## monoclinic Mg(BF4)F [#15]
r2SCAN results
energy of formation: -3.39 eV per atom

## orthorhombic SrGe6N8 [#44]
r2SCAN results
energy of formation: -0.33 eV per atom

## cubic CeMnNi4 [#216]
r2SCAN results
energy of formation: -0.31 eV per atom

## ZrPtGe [F-43m]
HSE06 results
energy of formation: -1.20 eV per atom

## cubic Sc6Ga2O [#225]
r2SCAN results
energy of formation: -1.04 eV per atom

## monoclinic RuVTe3 [#11]
r2SCAN+rVV10 results
energy of formation: -0.24 eV per atom

## tetragonal ordered Mg0.5Hg0.5Te [#115]
r2SCAN+rVV10 results
energy of formation: -0.58 eV per atom

## tetragonal Sc5Ni2Bi [#140]
r2SCAN results
energy of formation: -0.48 eV per atom